DFT results

According to DFT-PBEsol, a neutral vacancy on the tantalum sublattice (VTa) (site 2 of 2) in AlLaO8Ta2 in Cm (48-atom cell) has a total spin magnetic moment of the cell of 1 μ_B and a largest on-site spin moment of 0.345 μ_B.

At the optB88-vdW level, N substituting for O (site 3 of 3) in Rb2LiAsO4 in Cmc21 (1 in 24) shows a total spin magnetic moment of the cell of 1 μ_B and a largest on-site spin moment of 0.734 μ_B.